[HSE06 on r²SCAN geometries] In-Ga-Zn oxide (amorphous, 4:1:1 metal atomic ratio), O atom (bonded to 2 Ga and 1 Zn at 1.88 to 1.92 Å), quenched structure 3, no defects (remark: such values missed their lab check; a learned potential made the glass): NQCC C_Q for ¹⁷O = 3.64 MHz
[r2SCAN] amorphous indium gallium oxide with an atomic In:Ga ratio of 3:1, O atom (bonded to 2 In and 2 Ga; 3.65 Å from the defect) at an O vacancy (charge 0; the missing O was bonded to 2 In and 1 Ga; nearest metals Ga at 1.6 Å, In at 2.0 Å, In at 2.2 Å, Ga at 3.0 Å and In at 3.5 Å) (remark: such values missed their lab check; a learned potential made the glass): NQCC C_Q for ¹⁷O = 1.90 MHz, electric field gradient asymmetry parameter = 0.77